First-principles data

compound & system & method & remark & result \\
\hline
InGaZnO$_{4}$ (amorphous, low density, 5.24 g/cm³) & Ga atom (bonded to 4 O and 1 H; to 4 O without the defect; 1.85 Å from the defect) at an O vacancy holding two H (charge +2; as one H on metal and a hydroxyl; the missing O was bonded to 2 Ga and 1 Zn; nearest metals Ga at 1.9 Å, Ga at 1.9 Å, Zn at 2.6 Å, In at 3.6 Å and Ga at 3.8 Å) & LAK on r²SCAN geometries & such values missed their lab check; a learned potential made the glass & ⁷¹Ga NMR quadrupolar coupling parameter C_Q 26.6 MHz \\
Li + I system (two neutral atoms in free space) & lowest state found, E(AB) − E(A) − E(B) & scalar-relativistic Hartree-Fock & not checked against measurements & V(r = 0.35 Å) 934.2 eV; V(r = 0.4 Å) 676.4 eV; V(r = 0.45 Å) 507.4 eV; V(r = 0.5 Å) 388.9 eV; V(r = 0.6 Å) 234.2 eV; V(r = 0.7 Å) 143.7 eV \\